DFT results

With r²SCAN+U+rVV10, we obtain for Sr2PbMnBr8 [P2/m] an abs(m_spin) on Mn (SOC) of 4.58 μB.
Calculations on orthorhombic GaZnPtRh [No. 47] with r2SCAN yield an interband contribution to ε2 at 3 eV of 12 and an interband contribution to ε2 at 5 eV of 6.7.
Calculations on tetragonal Mg4CaGe3 [No. 123] with r2SCAN yield an elastic constant C11 of 117 GPa, an elastic constant C12 of 15.8 GPa, an elastic constant C13 of 28.0 GPa, an elastic constant C33 of 118 GPa, an elastic constant C44 of 29.4 GPa and an elastic constant C66 of 29.6 GPa.
With r2SCAN, we obtain for tetragonal In2Sc4O [No. 139] a plasma frequency ωp of 1.17 eV, an RMS Fermi velocity of 2.47 ×10⁵ m/s, a ρλ of 96.1 ×10⁻¹⁶ Ω m², a lowest plasma frequency ωp of 1.10 eV, a highest plasma frequency ωp in any direction of 1.21 eV and a resistivity–mean free path product along the best axis of 86.1 ×10⁻¹⁶ Ω m².